At the r2SCAN level, Ge diffusing along the (11-21)[1-100] STGB of hcp Ru (remark: this method missed its lab check) shows a migration barrier of the pair of substitutional Ge and a vacancy on Ru sites (along [1-100]) of 1.50 eV and a migration barrier of the pair of substitutional Ge and a vacancy on Ru sites (along [11-2-6]) of 1.55 eV.